When Y on Hf's site near the interface of monoclinic HfO2(001) on amorphous SiO2 (0.9 Å into the monoclinic HfO2 from interface 2, at a site bonded to 7 O) is calculated with HSE06 (remark: one site in one model; a metastable level; this method missed its lab check), the ε$_{vert}$(0→-1) − E$_{VBM}$(monoclinic HfO$_2$) is 3.14 eV, the relaxation energy after the vertical transition from charge 0 to -1 is 1.69 eV, the ε$_{vert}$(-1→0) − E$_{VBM}$(monoclinic HfO$_2$) is 0.19 eV, the relaxation energy after the vertical transition from charge -1 to 0 is 1.27 eV and the ΔQ between the relaxed geometries of charge states 0 and -1 is 3.5 amu^½ Å.